DFT results

formula, space group, system, method, remark, Seebeck coefficient at 900 K (doping 1e+18 per cm³) [μV/K], Seebeck coefficient at 900 K (doping 1e+19 per cm³) [μV/K], Seebeck coefficient at 900 K (doping 1e+20 per cm³) [μV/K], Seebeck coefficient at 900 K (doping 1e+21 per cm³) [μV/K]
TiLi2Cs2O4, P-1, mobile holes (h⁺), HSE06 + spin-orbit coupling, "The holes are so heavy that they may hop rather than move in bands, which the calculation assumes", 812, 614, 415, 218